Calculated properties

Nd2O3 in Ia-3, at 600 K by DFT (r2SCAN) → cubic forces at classical thermal displacements percent of harmonic 22, four phonon percent of heat carrying phonons scattering 5, tunnelling percent of conductivity 17
Ca5 N5 V1 in #57, 300 K by DFT (r2SCAN) → cubic forces at classical thermal displacements percent of harmonic 14, four phonon percent of heat carrying phonons scattering 5, tunnelling percent of conductivity 15
In1 P1 S1 Zn1 in #160, 600 K by DFT (r2SCAN) → cubic forces at classical thermal displacements percent of harmonic 27, four phonon percent of heat carrying phonons scattering 25, tunnelling percent of conductivity 2
Ga2 Ge1 O5 in #58, 600 K by DFT (r2SCAN) → cubic forces at classical thermal displacements percent of harmonic 20, four phonon percent of heat carrying phonons scattering 26, tunnelling percent of conductivity 41